First-principles data

| crystal | case | theory | remark | result |
|---|---|---|---|---|
| otherwise clean Si0.5Ge0.5(001)-2×1 with its in-plane lattice constant fixed to that of Si (strain −2.0%) | reaction SiH2CH3* → SiH(CH3)* + H* (decomposition of an adsorbed fragment; the group's H moves to a surface Si atom that is three or more bonds from its site, and its Si atom bonds to a surface Ge atom that is two bonds from its site) at the two atoms of one dimer (Si-SiH2CH3 and Si-H), 2.36 nm² surface cell | HSE06-D3(BJ)//r2SCAN+rVV10 | r2SCAN+rVV10 missed its lab check on barriers; a spin crossing wasn't calculated; a state with two lone dangling bonds may have a lower, spin-polarized form; a structure isn't fully relaxed; one random arrangement of the alloy | activation energy relative to the initial point of the path 1.11 eV; reverse barrier 1.22 eV |
| a-SiO2 with 4.1 OH/nm² | reaction O-H* + SiH3(NiPr2) → O-SiH3* + HNiPr2 (first ligand exchange), 1.45 nm² surface cell | rev-vdW-DF2//r2SCAN+rVV10 | r2SCAN+rVV10 missed its lab check on barriers; one patch of a glass that a learned potential made; the reference surface relaxed to a lower form | activation barrier relative to the adsorbed state 0.21 eV; transition-state energy relative to the separated reactants -0.85 eV; Ea,rev (from adsorbed products) 0.24 eV; Ea,overall incl. desorption (largest energy increase from any state to a later one) 0.43 eV |
| Si(110):H with one Si–H bond per top-layer atom | reaction BuSH → SBu* + H* (by S-H scission, opening one of the surface's Si-Si bonds; BuSH = butanethiol), 1.25 nm² supercell | r2SCAN+rVV10 | this method missed its lab check on barriers | activation energy from the adsorbed state 1.68 eV; transition-state energy relative to the separated reactants 1.30 eV |
| (0001) surface of β-Si3N4 covered by 6.0 NH2 and 6.0 NH per nm² | reaction N-H* + SiMe3(NEt2) → N-SiMe3* + HNEt2 (first ligand exchange), 1.50 nm² surface cell | ωB97M-V//r2SCAN+rVV10 with a CCSD(T) cluster correction | r2SCAN+rVV10 missed its lab check on barriers; a higher saddle may lie on the way | activation barrier relative to the adsorbed state 1.85 eV; transition-state energy relative to the separated reactants 1.17 eV |